Q: What does RPBE give for O at the Σ3 (112)[1-10] symmetric tilt grain boundary in fcc Al (one solute atom per 0.78 nm²) (remark: the same calculation in r2SCAN missed its lab check)?
A: The minimum segregation energy over all sites, relative to an interstitial site in bulk Al (negative if bound) is -0.14 eV.